compound	symmetry	system	method	remark	result
cubic C	Fd-3m	arsenic–beryllium complex (As_C–Be_C), charge 0, spin 1/2, about C3v symmetry	HSE06	-	combined contribution of all arsenic atoms to the net spin magnetisation 0.23 electrons; combined contribution of all beryllium atoms to the net spin magnetisation 0.13 electrons; combined contribution of all carbon atoms to the net spin magnetisation 0.64 electrons
bare RuAl(110)	-	ordered monolayer of the thiol C6H6S (R-SH → RS* + ½ H2, R = phenyl), 3.99 molecules per nm², 2 per cell	r2SCAN+rVV10 on rev-vdW-DF2 geometries	this kind of calculation missed its lab check; r2SCAN+rVV10's magnetism here may be an artefact; such changes were mostly too negative; a ring has leant over, and binds through its carbons	work-function modification Δϕ due to the coating -1.68 eV
alpha-Al2O3	R-3c	Ga on Al's site next to Ga on Al's site, charge -1, spin 1/2, about C1 symmetry	r2SCAN on HSE06 geometries	this charge is never the stable one	combined contribution of all aluminum atoms to the net spin magnetisation 0.04 electrons; combined contribution of all gallium atoms to the net spin magnetisation 0.43 electrons; combined contribution of all oxygen atoms to the net spin magnetisation 0.53 electrons
Ga2O3 in the amorphous state	-	O atom (bonded to 3 Ga; 3.27 Å from the defect) at an O vacancy (charge +2; the missing O was bonded to 3 Ga; nearest metals Ga at 1.9 Å, Ga at 2.1 Å, Ga at 2.4 Å, Ga at 3.5 Å and Ga at 3.5 Å)	HSE06 on r2SCAN geometries	such values missed their lab check; a learned potential made the glass	¹⁷O QCC (C_Q) 3.93 MHz
copper impurity diffusion along the Σ7 [-111](321) STGB of FCC rhodium	-	-	PBEsol	the same calculation in r2SCAN missed its lab check	activation energy for diffusion along [-111] (including any defect formation energy) 2.05 eV; activation energy for diffusion along [1-45] (including any defect formation energy) 2.05 eV
diamond cubic Si	Fd-3m	As on Si's site next to Pt on Si's site, net spin 0 μB at charge +1 and 1 μB at charge 0	HSE06	-	(+/0) charge transition level above the VBM 0.59 eV; (+/0) charge transition level below the CBM 0.55 eV
α-cristobalite SiO2(101) with a single-silanol density of 4.9 nm⁻²	-	band of the antisymmetric deformation of CH3 bonded to N (4 modes per cell) at the reacting site before the step O-Hf(C5H5)(NMe2)(OH)* + H2O → O-Hf(C5H5)(OH)2* + HNMe2 (earlier: HfCp(NMe2)3 binds at O-H and loses NMe2 as HNMe2, then H2O replaces the grafted group's NMe2 with OH, releasing HNMe2), 1.6 nm² cell	PBEsol	not checked against measurements	infrared intensity per cell for polarization perpendicular to the surface 9.1 km/mol
amorphous In-Ga-O with In:Ga = 1:2	-	O atom (bonded to 3 Ga; 3.43 Å from the defect) at interstitial H (charge +1; as a hydroxyl; nearest metals Ga at 2.6 Å, Ga at 2.6 Å, Ga at 2.7 Å, Ga at 3.1 Å and In at 3.3 Å)	r²SCAN	such values missed their lab check; a learned potential made the glass; includes a lasting rearrangement of the glass	¹⁷O QCC (C_Q) 5.98 MHz; electric field gradient asymmetry parameter 0.42
amorphous indium gallium zinc oxide with an atomic ratio of In:Ga:Zn = 2:1:1	-	In atom (bonded to 6 O at 2.10 to 2.32 Å), defect-free, quenched sample 8	r²SCAN	such values missed their lab check, which had only other elements; a learned potential made the glass	¹¹⁵In NMR quadrupolar coupling parameter C_Q 53 MHz; electric field gradient asymmetry parameter 0.48
second intermediate in the aqueous cleavage of the Si-O bond of Si(OH)3-OB(OH)3⁻ (a cluster model of borosilicate glass) by F⁻ with NH4⁺	-	3 further explicit waters, etchant at 1 mol/L, its parts already together, associative path; at this point: adduct	B3LYP-D4/C-PCM	-	Si–O distance to the leaving group 1.869 Å; length of the new Si-F bond 1.712 Å; entering group–reaction centre–leaving group bond angle 176 °
amorphous indium gallium zinc oxide with an atomic ratio of In:Ga:Zn = 1:4:1	-	In atom (bonded to 6 O; 2.58 Å from the defect) at an O vacancy holding two H (charge +2; as one H on metal and a hydroxyl; the missing O was bonded to 3 Ga; nearest metals Ga at 1.5 Å, Zn at 2.9 Å, Ga at 3.0 Å, Ga at 3.0 Å and Ga at 3.0 Å)	HSE06 on r2SCAN geometries	such values missed their lab check, which had only other elements; a learned potential made the glass; includes a lasting rearrangement of the glass; the sign means little, as η is near 1	¹¹⁵In NMR quadrupolar coupling parameter C_Q -170 MHz
InAs (F-43m) with Ti on 3.12% of the In sites (5.6×10²⁰ cm⁻³)	-	periodic array of neutral dopants, at the undoped r2SCAN+rVV10 lattice, site symmetry -42m, no spin-orbit coupling	LAK on r2SCAN geometries	not checked against measurements; another form is close in energy, and other methods may prefer it; one dopant per cell can't show mixed charge states	number of delocalized host-band carriers per dopant atom 0.00
gaseous SiH(OH)2	-	name: hydridodihydroxosilicon	binary-encounter-Bethe (BEB) theory on G0W0 levels//ωB97X-D3(BJ)	not checked against measurements	electron-impact total ionization cross section (TICS) at 10 eV 0.186 Å²; electron-impact total ionization cross section (TICS) at 12 eV 0.405 Å²; electron-impact total ionization cross section (TICS) at 15 eV 1.03 Å²; electron-impact total ionization cross section (TICS) at 20 eV 2.55 Å²; electron-impact total ionization cross section (TICS) at 30 eV 4.85 Å²; electron-impact total ionization cross section (TICS) at 50 eV 6.86 Å²
clean NiSi(010) (Pnma setting, b the shortest axis)	-	Ta atom (in C8H24N4Ta; bonded to 4 N, and to 2 Ni of the surface) of reacted Ta(NMe2)5 (split into C8H24N4Ta (on Ni and Si) and C2H6N (on Ni and Si)), coverage 0.44 per nm²	RPBE ΔSCF on r2SCAN+rVV10 geometries	not checked against measurements; the thin slab distorts; the surface is metastable, as it has a lower form; other products may be lower; less sure for a transition metal in a compound	core-level Ta 4f7/2 binding-energy shift (relative to Ta bonded to 5 N in gaseous Ta(NMe2)5, after adding the adsorbate-free surface's work function) -0.40 eV
a single Pd adatom at a close-packed step of Nb(110)	-	-	transition-state theory on PBEsol	the same calculation in r2SCAN+rVV10 missed its lab check on barriers	on-terrace surface-diffusion hopping rate per path at 25 °C 29000 s⁻¹; on-terrace surface-diffusion hopping rate per path at 100 °C 1e+06 s⁻¹; on-terrace surface-diffusion hopping rate per path at 250 °C 6e+07 s⁻¹; on-terrace surface-diffusion hopping rate per path at 400 °C 5.7e+08 s⁻¹
HfSiO4	I41/amd	Mn on Hf's site, charge 0, spin 3/2, about C2v symmetry, nucleus: O with 1 Si at 1.60 Å and 1 Hf at 2.00 Å, 2.81 Å from the atom with the most spin, mean of 2 alike	r2SCAN on HSE06 geometries	-	¹⁷O NQCC -3.28 MHz; net unpaired spin inside the atomic Voronoi polyhedron 0.016 electrons